crystal & symmetry & method & remark & result & experimental value \\
\hline
(CH5N)(S6)2 & P1 & rev-vdW-DF2 & - & volume 18.1 A^3/atom & - \\
FeMgBa2O6 & Fm-3m, cubic & r2SCAN meta-GGA & - & E_form -2.28 eV per atom & - \\
KFeH3 & P63/mmc & DFT (PBE) & - & magnetic moment 0.36 μB/atom & - \\
ZnNaKO2 & C2/c, monoclinic & r2SCAN meta-GGA & - & modulus of rigidity 16.9 GPa; Young's modulus 46 GPa & - \\
MgK2H4 & I4/mmm, tetragonal & an optimally tuned hybrid (PBE-based) & - & computed lowest direct band gap minus fundamental band gap from the optimally tuned hybrid 0.42 eV; tuned fraction of short-range exact exchange 44.2 %; quadratic spread of the Wannier function used to tune the functional 1.69 Å² & - \\
PtRaF6 & R-3, rhombohedral & r2SCAN+rVV10 & - & calculated density 7.64 g/cm^3; E_coh per atom 4.33 eV per atom & - \\
NH4BH4 & F-43m, cubic & DFT (PBE) & - & E_form -0.20 eV per atom & - \\
Nb2NdCsO7 & P4/mmm, tetragonal & r2SCAN meta-GGA & - & E_form -3.07 eV per atom & - \\
Sr2Sc2(B2O5)(BO3)2 & P-1 & r2SCAN meta-GGA & - & r2SCAN-calculated ε_inf 3.17 & - \\
InBaS2Br & C2221, orthorhombic & r2SCAN+rVV10 & - & volume 31.1 A^3/atom & - \\
Cr3K4O6Cl7 & P-1, triclinic & r2SCAN meta-GGA & - & largest local moment 2.34 μB; volume magnetization μ0M 0.07 T; energy change from FM to the most stable non-FM ordering 0.0 meV per magnetic atom & - \\
LaNi & Cmcm & r2SCAN meta-GGA & - & modulus of rigidity 13 GPa; Young's modulus 36 GPa & - \\
Ag2F3 & Pnma, orthorhombic & r2SCAN meta-GGA & - & magnetic moment 0.00 μB/atom & - \\
anhydrite II (calcium sulfate) & - & DD-r2SCANH & - & offset of the lowest direct gap above the band gap computed with DD-r²SCANH 0.52 eV & - \\
RhBiSb & P21/c & r2SCAN meta-GGA & - & compression modulus 102 GPa & - \\
HgBaGeSe4 & Ama2, orthorhombic & DFT (PBE) & - & computed energy band gap 1.35 eV & band gap 2.49 eV (orthorhombic) \\
CsLaAuSb & R3m & r2SCAN+rVV10 & - & volume 40.5 A^3/atom & - \\
K2LiInSb2 & P-4m2 & DFT (PBE) & - & computed energy band gap 0.00 eV & - \\
AlNi2SrO6 & P-1, triclinic & r2SCAN meta-GGA & - & volume 12.1 A^3/atom & - \\
LuSc2Hf6 & P63/mmc & r2SCAN meta-GGA & the magnetic order is undecided & largest local moment 0.29 μB; volume magnetization μ0M 0.00 T; modulus of the electron spin polarization P(EF) 0.0 %; energy change from FM to the most stable non-FM ordering -1 meV per magnetic atom & - \\
beta-VTeO4 & P21/c, monoclinic & r2SCANh & - & computed smallest direct band-gap energy Eg,dir 3.00 eV; calculated density 4.98 g/cm^3 & - \\
BeCo6W6 & R-3m, rhombohedral & r2SCAN meta-GGA & - & mismatch between the occupied Co d states and those of Pd 0.32 eV & - \\
LaMn2Ga2 & I4/mmm & r2SCAN meta-GGA & - & magnetic moment 0.00 μB/atom & - \\
BiRbP2O7 & P1, triclinic & r2SCAN meta-GGA & - & calculated density 4.33 g/cm^3; signed distance to the hull of all other phases (positive above) 37 meV/atom; E_coh per atom 4.91 eV per atom & - \\